DFT results

formula & symmetry & system & theory & remark & result \\
\hline
3C-GaP & - & cadmium dopant on a gallium site neighboring an interstitial hydrogen atom (Cd$_{Ga}$–H$_{i}$), charge 0, C3v symmetry, local vibrational mode: the 4th highest of 4, mostly of atoms other than the defect's H, in a phonon gap & DFT-r2SCAN & its lab check passed, but had no case like this & mode frequency (harmonic) 280 1/cm \\
monoclinic Ca$_{5}$Au$_{4}$ & #14 & after r2SCAN structural relaxation, unit cell with c < a < b & DFT-r2SCAN & - & ρ·λ (constant-MFP model, with ρ taken as 3/Tr σ) 25.8 ×10⁻¹⁶ Ω m² \\
amorphous InGaZnO4 of low density (4.75 g/cm³) & - & Zn atom (with a share of the trapped electrons; neighbours O at 1.92, 1.95 and 1.99 Å; nearest metal In at 2.68 Å; 1.59 Å from the defect) at an O vacancy (charge 0; the missing O was bonded to 1 In and 3 Zn; nearest metals Zn at 1.6 Å, In at 1.6 Å, Zn at 2.3 Å, Zn at 3.0 Å and Zn at 3.1 Å) & DFT-r2SCAN & such values missed their lab check; a learned potential made the glass; includes a lasting rearrangement of the glass & nuclear quadrupole coupling constant C_Q of ⁶⁷Zn -13.4 MHz; electric field gradient asymmetry parameter 0.74 \\
hydrogen-covered germanium (001) 2×1 surface & - & neutral C atom on Ge's site, surface cell area 1.28 nm² & HSE06-D3(BJ)//r2SCAN+rVV10 & r2SCAN+rVV10 missed its lab check & segregation energy to the first (top) atomic layer from the 9th (negative = energetically favored) -1.38 eV; ΔE$_{seg}$ (L9 → L2), <0 favourable -0.40 eV; segregation energy from the ninth to the third atomic layer (between the dimer rows), negative if favourable 0.50 eV; energy change on moving the atom from the ninth to the third layer, beneath a dimer row -0.58 eV; ΔE(9→4) between dimer rows, negative when favorable 0.34 eV; segregation energy from layer 9 to layer 4 (beneath a dimer row), negative if favorable -0.40 eV \\
H interstitial in an amorphous SiO$_{2}$ stack sandwiched between TiN(001) electrodes, with 1.7 more O atoms per nm² & - & 8.0 Å from the electrode's outer plane at interface 1, in the amorphous SiO$_{2}$, 8.6×10¹³ per cm² & LAK & one site in one model & q at E$_{F}$ of the electrode -1 e; defect-induced gain in Bader electrons of the electrode -0.49; net atomic charge of H from Bader analysis -0.73 e \\
bare (0001)-oriented cobalt surface & - & surface Co atom (bonded to 2 H and 9 Co; 0.1 Å above the adsorbate-free surface's top heavy atom) beside reacted CoCp2 (split into C10H8Co (on Co) and 2 × H (on Co)), adsorbate coverage of 1.19 per nm² & RPBE ΔSCF on r2SCAN+rVV10 geometries & its lab check passed, but had no case like this; other products may be lower; about the mean of a spin-split line & Co 2p3/2 chemical shift referenced to the substrate's own Co 2p3/2 line -0.12 eV \\
diamond (C) & - & substitutional boron atom neighboring a lattice vacancy (BC–VC), q = -1, S = 1, approx. C3v & DFT-HSE06 & such values missed their lab check; not corrected for spin contamination & D$_{SS}$ 4361 MHz; magnitude of the zero-field splitting parameter E (spin-spin contribution only) 0.00 MHz \\
In$_{2}$O$_{3}$ in the amorphous phase & - & O atom (bonded to 3 In at 2.08 to 2.29 Å), undefected host, quenched structure no. 2 & r2SCAN with semicore states & such values missed their lab check; a learned potential made the glass; the sign means little, as η is near 1 & oxygen-17 quadrupolar coupling C_Q 4.45 MHz \\
gas-phase reaction SeHI → Se + HI & - & - & transition-state theory on r2SCAN-D4//PBE0-D3(BJ) & not checked against measurements; the program warned about an electronic state; the products need a change of spin & decadic logarithm of k∞ in s⁻¹ at a temperature of 200 °C -10.9; decadic logarithm of k∞ in s⁻¹ at a temperature of 300 °C -6.7; decadic logarithm of k∞ in s⁻¹ at a temperature of 400 °C -3.7 \\
monoclinic ZrO$_{2}$ & - & niobium dopant on a zirconium site (NbZr), ground-state configuration in each charge state & DFT-HSE06 & the supercell may bias an open shell's anisotropy; not checked against measurements & hydrostatic strain-induced shift in formation energy for charge state q = 0 at ΔV/V = -1.5% -36 meV; hydrostatic strain-induced shift in formation energy for charge state q = 0 at ΔV/V = +1.5% 41 meV; change in defect formation energy at -2% biaxial strain in the (001) plane for charge state 0 -103 meV; change in defect formation energy at +2% biaxial strain in the (001) plane for charge state 0 78 meV; strain-induced shift in formation energy for charge state q = 0, uniaxial stress along [100], ε = -1% -12 meV; strain-induced shift in formation energy for charge state q = 0, uniaxial stress along [100], ε = +1% 12 meV \\
TiOsP & P-62m & r2SCAN structure & DFT-PBEsol & - & average carrier speed at the Fermi level 2.40 ×10⁵ m/s \\
B4 ZnO & - & carbon dopant on an oxygen site (CO), charge +1, spin 3/2, about C3v symmetry, nucleus: Zn with 4 O at 1.96 to 1.98 Å, 3.8 Å from the atom with the most spin, mean of 3 alike & DFT-HSE06 & this charge is never the stable one & ⁶⁷Zn electric quadrupole coupling e²qQ/h -2.70 MHz; asymmetry parameter η 0.05; net spin within the atom's Voronoi cell -0.001 electrons; PAW-sphere s spin population of the atom -0.001 electrons; PAW-sphere p spin population of the atom -0.001 electrons \\